Calculated properties

gas-phase reaction [BMe3]2 → 2 BMe3 by ωB97M(2)//PBE0-D3(BJ) (remark: not checked against measurements; the dimer is a loose pair) -> dissociation enthalpy ΔH at 298 K 5.6 kJ mol⁻¹
hydroxylated rutile SnO2(110), with 4.7 terminal OH and 4.7 bridging OH per nm², Mo atom (in ClMoO2; bonded to 2 O and Cl, and to O of the surface) of the adsorbed product of the step O-H* + MoO2Cl2 → O-MoO2Cl* + HCl, 0.78 nm⁻² coverage by r²SCAN ΔSCF on r²SCAN+rVV10 geometries (remark: its lab check passed, but had no case like this; its calibration, in a metal, may not carry over; the product may have lower forms; less sure, as electrons probably drifted into a level that the hole pulls down; functionals disagree widely; less sure for a transition metal in a compound) -> Mo 3d5/2 BE (vs. E<sub>vac</sub> of the adsorbate-free surface, one-point calibration to experiment) 237.56 eV
gas-phase dissociative attachment (e + VO(NH<sub>2</sub>) → NH<sub>2</sub>⁻ + VO) by ωB97M-V//ωB97X-D3(BJ) (remark: not checked against measurements) -> thermochemical reaction threshold ΔE(0 K) 2.76 eV
partially F-substituted Si(100)-(2×1) with one OH and one H per dimer and all OH on the same side of the row, 3.4 OH nm⁻² exchanged for F, removal of one surface atom as SiF(g), 1.18 nm² slab cell by rev-vdW-DF2//r²SCAN+rVV10 (remark: not checked against measurements; an upper bound) -> minimum removal energy over the sites sampled, any ligands coming from the surface 5.75 eV
hydroxylated (101) face of α-cristobalite (SiO<sub>2</sub>) bearing 4.9 Q³ silanols per nm², etch step (*O)Si(CH3)3 + HF(g) + NH3(g) → *OH + NH3(g) + SiF(CH3)3(g) (HF breaking the last Si-O back bond, with NH3 as the proton's relay), A<sub>cell</sub> = 1.63 nm² by RPBE//r²SCAN+rVV10 (remark: r2SCAN+rVV10 missed its lab check on barriers; a higher saddle may lie on the way; a lower path may exist; other bonds change too; the saddle covers only a later part of the step; the saddle covers only part of the step) -> activation energy of the reverse reaction starting from the adsorbed products 1.31 eV
Ga1 In1 O4 Zn1 (P2/m, #10), F–Al defect pair (F<sub>i</sub>–Al<sub>Ga</sub>), Ga and Zn ordered in rows, charge 0, spin 1/2, about C1 symmetry, nucleus: Ga with 4 O at 1.83 to 1.87 Å, 1.83 Å from the atom with the most spin by HSE06 hybrid DFT (remark: the isotropic part lacks core polarization) -> A<sub>iso</sub>(⁶⁹Ga) -86.5 MHz, b(⁶⁹Ga) (axial hf term, A∥ = a + 2b) -1.20 MHz
hydroxylated (0001) surface of α-Al<sub>2</sub>O<sub>3</sub> with a bridging OH coverage of 15.3 per nm², ordered monolayer of the aminosilane C16H21NSi (O-H* + R-SiMe2(NMe2) → O-SiMe2R* + HNMe2, R = biphenyl-4-yl) by optB88-vdW on rev-vdW-DF2 geometries (remark: not checked against measurements; a small difference, which magnifies errors) -> ΔE per added molecule (2.04 → 2.56 molecules/nm², ΔE < 0 favorable) -0.2 eV
O1 Zn1, Cd atom occupying a Zn lattice site (Cd<sub>Zn</sub>), neutral point defects, number density 1·10²⁰ cm⁻³ by PBEsol (partly with r²SCAN force constants) + T-matrix and Boltzmann transport (remark: the same calculation in r2SCAN missed its lab check) -> κ<sub>lat</sub> perpendicular to c at room temperature 31.7 W/m-K, c-axis lattice thermal conductivity κ<sub>L</sub> at room temperature 35.5 W/m-K
BN (F-43m), interstitial P, charge +1, no free-carrier scattering by PBEsol (partly with r²SCAN force constants) + T-matrix and Boltzmann transport (remark: the same calculation in r2SCAN missed its lab check on dopants that give free carriers; the defect's scattering is probably a little low) -> defect density threshold for 10% suppression of κ<sub>ph</sub> at room temperature 2.3e+18 cm^-3, defect density threshold for 50% suppression of κ<sub>ph</sub> at room temperature 2.9e+19 cm^-3
near-interfacial V_O in an amorphous HfO<sub>2</sub>/InGaZn<sub>4</sub>O<sub>7</sub> bilayer, both layers amorphous, 1.0 Å from interface 1 on the amorphous HfO<sub>2</sub> side by HSE06 hybrid DFT (remark: one site in one model; one charge is only metastable; this method missed its lab check) -> (+1/0) charge transition level above the VBM of amorphous InGaZn<sub>4</sub>O<sub>7</sub> 2.64 eV
bimolecular gas-phase exchange AlF<sub>3</sub> + SiCl<sub>4</sub> → AlClF<sub>2</sub> + SiCl<sub>3</sub>F by ωB97X-D3(BJ) -> length of the newly formed Al–Cl bond in the first product 2.06 Å, Mayer's bond order for the new aluminum-chlorine bond in the first-listed product 1.27, Hirshfeld partial charge on the Al atom of the first product 0.75 e, new Si–F bond length in the second product 1.58 Å, Mayer bond order between the newly bonded Si and F atoms in the second product 1.18, Hirshfeld charge of the silicon atom in the second product 0.42 e
a single Al adatom on Mo(100) by transition-state theory on r²SCAN+rVV10 with PBEsol's prefactor (remark: this method missed its lab check on barriers; the slab's magnetism may be an artefact; the prefactor is assumed, and may be tenfold off) -> atomic exchange rate per path, adatom with surface atom, at 25 °C 8.5e-15 s⁻¹, atomic exchange rate per path, adatom with surface atom, at 100 °C 2.1e-09 s⁻¹, atomic exchange rate per path, adatom with surface atom, at 250 °C 0.0031 s⁻¹, atomic exchange rate per path, adatom with surface atom, at 400 °C 8.0 s⁻¹
the reaction CH3OH* → CH3O* + H* on Al/Rh-terminated RhAl(110) by rev-vdW-DF2 (remark: this method missed its lab check) -> forward activation barrier from the adsorbed reactant 0.49 eV, apparent activation barrier, referenced to the gas-phase reactant -0.22 eV
BSG oxide with a 4:15 B-to-Si atomic ratio (simulation cell Si<sub>30</sub>B<sub>8</sub>O<sub>72</sub>), reaction B-O + HF → B-F + H-O of one molecule with one B-O bond, at a single typical bond 1.36 Å long, where the attacked boron has 3 B–O bonds and the leaving oxygen has 1 O–B and 1 O–Si bonds 145° apart by rev-vdW-DF2 on r²SCAN+rVV10 geometries (remark: barely checked against measurements; the glass is a bond-switching model; probably about 0.2 eV too low, to judge by coupled cluster on molecules; the attacked bond doesn't fully break) -> reaction barrier measured from the free molecule and the empty glass 0.65 eV, reaction barrier measured from the molecule's most stable state beside the bond 1.05 eV
the gas-phase dissociative ionization e⁻ + IrHF → IrH + F⁺ + 2 e⁻ by r²SCAN-D4//ωB97X-D3(BJ) (remark: not checked against measurements; a ground state's spin is unsure) -> thermochemical reaction threshold ΔE(0 K) 21.59 eV
SiCl<sub>3</sub>I_ad → SiCl<sub>2</sub>I_ad + Cl_ad on IrSi (011) (Si-terminated, axes b < a < c) by r²SCAN+rVV10//rev-vdW-DF2 (remark: not checked against measurements) -> reaction energy for separately adsorbed reactants and products -2.01 eV
one Ni atom on free-standing monolayer 1T-ZrS2 with two S vacancies, one in each face and as close as they can be by rev-vdW-DF2 on r²SCAN+rVV10 geometries (remark: the same calculation in r2SCAN+rVV10 missed its lab check; the empty opening is metastable) -> binding strength at the deepest site, measured from the isolated atom (positive if bound) 5.13 eV, relative energy of the permeation transition state (reference: isolated atom) -3.83 eV, most favourable site energy, adatom on the perfect sheet taken as zero -0.41 eV, transition-state energy for passing through the sheet, relative to an adatom on the pristine sheet 0.89 eV
a free-standing (101) film of 5 cation layers cut from tetragonal (P42/nmc) ZrO2, indexed on a 3.6 × 3.6 × 5.2 Å cell, with 1 NH3 taken up on each face per 45 Å² cell by r²SCAN+rVV10 (remark: not checked against measurements; sensitive to the arrangement of H; the k-mesh can miss a band edge) -> mean electron affinity χ of the two faces, referenced to the bulk conduction band minimum 1.56 eV
amorphous phase of In-Ga-Zn-O with 10:1:1 cation stoichiometry, O atom (bonded to 4 In at 2.10 to 2.25 Å), defect-free, melt-quenched sample 2 by r²SCAN with semicore states (remark: such values missed their lab check; a learned potential made the glass) -> ¹⁷O quadrupolar coupling constant C_Q 1.93 MHz
amorphous In-Ga-Zn oxide (In:Ga:Zn = 2:1:1), Zn atom (bonded to 4 O; 3.17 Å from the defect) at an O vacancy holding one H (charge +1; as H on metal; the missing O was bonded to 1 In and 2 Ga; nearest metals Ga at 1.8 Å, In at 2.0 Å, Ga at 2.7 Å, Zn at 3.2 Å and In at 3.3 Å) by r2SCAN meta-GGA (remark: such values missed their lab check; a learned potential made the glass; the sign means little, as η is near 1) -> ⁶⁷Zn C_Q 25.5 MHz, η (EFG) 0.98
ZrF<sub>4</sub>(-111) in the β phase, reaction Zr(CH3)3* + F* + Al(CH3)3(g) → Zr(CH3)4* + AlF(CH3)2(g) at a top Zr atom (originally bonded to 6 F), 1.80 nm² slab cell by ωB97M-V//r²SCAN+rVV10 (remark: not checked against measurements) -> reaction energy of the ligand's uptake 1.66 eV
gas-phase DEA channel Co(allyl) + e⁻ → allyl⁻ + Co by r²SCAN-D4//ωB97X-D3(BJ) (remark: not checked against measurements) -> thermochemical reaction threshold ΔE(0 K) 1.49 eV
GaN, layered hexagonal, buckling suppressed by constraint, Gd dopant on 16.7% of cation sites, epitaxial constraint: wurtzite-phase (0001), biaxial strain -2%, single quasirandom configuration, Ga<sub>40</sub>Gd<sub>8</sub>N<sub>48</sub> by r²SCAN+rVV10 (remark: not checked against measurements) -> a 3.224 Å, unit-cell dimension along the c axis 5.765 Å
amorphous In-Ga-Zn oxide (In:Ga:Zn = 3:1:2), O atom (bonded to 2 In, 1 Ga and 1 Zn at 2.05 to 2.17 Å), defect-free, quenched sample 5 by r2SCAN meta-GGA (remark: such values missed their lab check; a learned potential made the glass) -> ¹⁷O quadrupolar coupling constant C_Q 2.64 MHz, η (EFG) 0.25
the aqueous equilibrium [Ga(NH3)(H2O)5]³⁺ ⇌ [Ga(NH3)(OH)(H2O)4]²⁺ + H⁺ by PBE0-D3(BJ)/SMD//B3LYP-D4 with 12 explicit outer waters (remark: the same calculation in ωB97M-V/SMD missed its lab check; the method's mean absolute error on like measurements is 2.2 log units) -> acidity constant pK_a at 25 °C 2.3
elementary step Al(CH<sub>3</sub>)<sub>2</sub>Cl<sub>2</sub>* + CoCl* → Al(CH<sub>3</sub>)Cl<sub>2</sub>* + Co(CH<sub>3</sub>)Cl* on Al/Co-terminated CoAl(110) by optB88-vdW//rev-vdW-DF2 (remark: this method puts whole depositions too far uphill; a bond is so stretched that an adsorbate may be little more than its pieces; a pose with a barely broken bond is lower; the program warned about an electronic state) -> reaction energy for separately adsorbed reactants and products 0.42 eV
t-phase HfO<sub>2</sub> (space group P42/nmc) with 50 cation% Zr, stress-free, Hf<sub>16</sub>Zr<sub>16</sub>O<sub>64</sub> SQS supercell, one configuration by r2SCAN meta-GGA -> shortest axis of the pseudocubic unit cell 5.075 Å, intermediate edge length of the pseudocubic cell 5.075 Å, longest pseudocubic lattice constant 5.213 Å
GaS monolayer, free-standing, with one top-side S point vacancy and one Co atom, adsorbed from above, 63-atom sheet supercell by HSE06+rVV10 on r²SCAN+rVV10 geometries -> ε<sub>HOMO</sub> relative to E<sub>vac</sub> on the atom's side -6.25 eV, LUMO energy relative to the vacuum level on the atom's side -3.79 eV
amorphous indium zinc oxide with an atomic In:Zn ratio of 2:1, Zn atom (bonded to 4 O at 1.87 to 2.33 Å), defect-free, melt-quenched sample 1 by LAK on r²SCAN geometries (remark: such values missed their lab check; a learned potential made the glass) -> ⁶⁷Zn C_Q 36.2 MHz
amorphous gallium zinc oxide with an atomic Ga:Zn ratio of 1:5, O atom (bonded to 4 Zn; 3.62 Å from the defect) at an O vacancy holding two H (charge +2; as one H on metal and a hydroxyl; the missing O was bonded to 2 Ga and 1 Zn; nearest metals Ga at 1.4 Å, Zn at 1.9 Å, Ga at 2.3 Å, Zn at 3.6 Å and Zn at 3.6 Å) by LAK on r²SCAN geometries (remark: such values missed their lab check; a learned potential made the glass; includes a lasting rearrangement of the glass) -> ¹⁷O quadrupolar coupling constant C_Q 1.62 MHz
fluorine-passivated β-Ga<sub>2</sub>O<sub>3</sub>(010) with 11.6 fluorine atoms per nm², reaction Ga* + F* + Hhfac(g) → Ga(hfac)* + HF(g) at a top Ga atom (originally bonded to 3 F and 2 O), 1.37 nm² slab cell by r²SCAN+rVV10 (remark: not checked against measurements; a state may be metastable; the surface is metastable, as it has a lower form) -> reaction energy of the ligand's uptake -0.73 eV
interface between SiO<sub>2</sub> and Si(001), Si dangling bond (backed by three Si, a model of the Pb1 centre) near the interface, 0.6 Å into the Si from interface 2, total charge 0, reaction: Si-H + NH3 → Si-NH2 + H2 by r²SCAN+rVV10 (remark: one path at one site in one model; an end point may not be fully relaxed; more than one step, with one saddle converged; not checked against measurements) -> saddle-point energy measured from the neutral passivated site and a gas-phase NH<sub>3</sub> molecule at infinite separation 1.48 eV